Crystal; System; Functional; Remark; s contribution to the local spin moment in the PAW sphere [electrons]; p spin population ρ_p inside the atom's PAW sphere [electrons]; d-projected spin population within the atomic PAW sphere [electrons]
amorphous InGaZnO4 of low density (5.53 g/cm³); "Zn atom (neighbours O at 1.88, 1.89 and 1.95 Å; H at 1.82 Å; nearest metal Ga at 3.09 Å; 1.82 Å from the defect) at interstitial H (charge 0; as H on metal; nearest metals Zn at 1.7 Å, Zn at 1.8 Å, Ga at 3.1 Å, Zn at 3.4 Å and Ga at 3.6 Å)"; HSE06 on r²SCAN geometries; "a learned potential made the glass; the structure isn't a minimum in HSE06; this form is never the stable one in HSE06"; -0.013; 0.003; 0.042